Formula, Space group, Method, Intraband plasma frequency [eV], Root-mean-square Fermi velocity [×10⁵ m/s], Product of electrical resistivity ρ and carrier mean free path λ [×10⁻¹⁶ Ω m²], Lowest free-carrier plasma energy [eV], "ω_p,max [eV]", ρλ along the most favorable axis [×10⁻¹⁶ Ω m²]
FePt3V, No. 15, DFT-r2SCAN, 3.63, 3.11, 13.7, 3.31, 4.14, 11.4
Pd5InAl2, I4/mmm, DFT-r2SCAN, 6.05, 7.83, 11.2, 5.68, 6.74, 9.40